r²SCAN on HSE06 geometries gives the Fe_i defect in corundum (Al2O3) (charge +1, spin 3/2, about Ci symmetry, nucleus: Al with 6 O at 1.84 to 1.98 Å, 3.68 Å from the atom with the most spin, mean of 2 alike) a quadrupole coupling constant C_Q(²⁷Al) of -2.32 MHz and a net unpaired spin inside the atomic Voronoi polyhedron of 0.003 electrons.